r2SCAN+rVV10 gives a vacuum-separated Hf0.5Zr0.5O2 (101) slab containing 8 cation planes and constructed from the nonpolar orthorhombic structure (space group Pbcn) (indexed on a 4.9 × 5.7 × 5.2 Å cell, Hf and Zr in alternate planes, bare) (remark: not checked against measurements; it may have no barrier to the lower form; only metastable) a surface stress fxx (x along the 5.69 Å cell edge, tensile > 0) of 2.59 N/m and an unsigned shear surface stress along the cell's 5.69 Å side of 0.30 N/m.